Computed values

* regular Zn atom (as a self-trapping site) near the interface of amorphous HfO2 on amorphous InGaZn4O7, 4.4 Å into the amorphous InGaZn4O7 from interface 2, at a site bonded to 4 O, Fermi level at the VBM of amorphous InGaZn4O7: DFT (r2SCAN) (remark: one site in one model; not checked against measurements) formation energy referenced to the neutral as-built site, charge state 0 0.00 eV
* regular Si atom (as a self-trapping site) near the interface of SiO2 on Si(001) (model 3), 3.4 Å into the amorphous SiO2 from interface 2, at a site bonded to 4 O, Fermi level at the VBM of Si: DFT (r2SCAN) (remark: one site in one model; not checked against measurements) formation energy referenced to the neutral as-built site, charge state 0 0.00 eV
* regular Si atom (as a self-trapping site) near the interface of SiO2 on Si3N4, 5.4 Å into the amorphous Si3N4 from interface 1, at a site bonded to 4 N, Fermi level at the VBM of amorphous Si3N4: HISS (remark: one site in one model; not checked against measurements) formation energy referenced to the neutral as-built site, charge state 0 0.00 eV
* regular Hf atom (as a self-trapping site) near the interface of HfO2/nitrided SiO2 on Si(001), 3.3 Å into the amorphous HfO2 from interface 3, the second interface of SiO2 with HfO2, at a site bonded to 5 O, Fermi level at the VBM of Si: hybrid DFT (HSE06) (remark: one site in one model; not checked against measurements) formation energy referenced to the neutral as-built site, charge state 0 0.00 eV